At the r²SCAN+SOC level, holes in BiAsSe<sub>3</sub> (P2<sub>1</sub>/m, no. 11) (remark: The undoped crystal's own electrons and holes change the coefficient by 10 μV/K or more up to 10¹⁸ per cm³ at 300 K, up to 10¹⁹ at 600 K and up to 10²⁰ at 900 K, and the second set's often at heavier doping and lower temperature too. Those values hang on the gap, and on giving electrons and holes the same relaxation time. r2SCAN usually makes a gap too narrow. HSE06 gives these bands a gap of 0.30 eV) shows a Seebeck coefficient at 900 K (doping 1e+18 per cm³) of 34 μV/K.

At the r²SCAN+SOC level, CrCo5As (P4/mmm) shows a magnetic anisotropy constant of -1.08 MJ/m³ and a magnetic anisotropy energy of -0.094 meV per magnetic atom.